DFT results

| compound | space group | system | method | result |
|---|---|---|---|---|
| chalcopyrite In0.5Ga0.5P | I-42d, No. 122 | - | an optimally tuned hybrid (PBE-based) | tuned fraction of short-range exact exchange 22.2 %; Wannier spread Ω of the orbital used for tuning 3.79 Å² |
| monoclinic Na2Fe(SO4)F3 | P2_1/m, No. 11 | V(Fe) (q = 0) center, Fe-rich | r2SCAN+U | formation energy E_f 9.91 eV |
| trigonal Sr5Bi2Te2S6 | P-3m1, No. 164 | (0001) surface plane | r2SCAN+rVV10 | surface formation energy 0.15 J/m2 |
| trigonal CaGe4O9 | P321, No. 150 | - | G0W0 from r2SCAN, before the exciton | calculated G0W0 band gap without excitonic effects 6.08 eV |
| cubic ordered In0.75Al0.25P | P-43m, No. 215 | - | r2SCAN meta-GGA | atomic volume 24.3 Å³/atom |
| cubic ordered Sn0.5Ge0.5 | F-43m, No. 216 | - | r2SCAN meta-GGA | density 5.51 g cm⁻³; energy above the convex hull of competing phases 28 meV/atom; cohesive energy E_c 3.52 eV atom⁻¹; D(E_F) 0.00 per eV per atom |
| cubic TiIrBe4 | F-43m, No. 216 | - | r2SCAN meta-GGA | atomic volume 9.9 Å³/atom |
| trigonal Ge2Se3 | P-31m, No. 162 | - | optB86b-vdW | density 4.60 g cm⁻³; energy above the convex hull of competing phases 37 meV/atom |